formula & system & method & remark & log10 of the Eyring rate per bond in s⁻¹ (80 °C, 1 mol/L of etchant) \\
\hline
breaking of the Y-O bond in a cluster model of Y$_{2}$O$_{3}$, Y(OH)$_{2}$(H$_{2}$O)-OY(OH)$_{2}$(H$_{2}$O), on reaction with OH⁻ in the aqueous phase & 3 further explicit waters, etchant at 1 mol/L, hydrolysis & r2SCAN-D4/SMD//B3LYP-D4 & this method missed its lab check; the change with temperature is unreliable; the metal has fewer neighbors than in many solids, so may react far more easily than its film; the metal may hold too few waters; ωB97M-V's barriers on metals are below measured ones; forms with a further bridge, which can be much lower, were left out & 8.3 \\
breaking of the Si-N bond by NH$_{2}$O⁻(aq) in SiN_x modeled as the cluster SiF$_{3}$-NHSiH$_{3}$ & 3 further explicit waters, etchant at 1 mol/L, associative path & DLPNO-CCSD(T)/CBS//B3LYP-D4 plus ωB97M-V/SMD solvation & this method missed its lab check; the change with temperature is unreliable; ωB97M-V's Si-N barriers are far below those from measured etch rates & 6.3 \\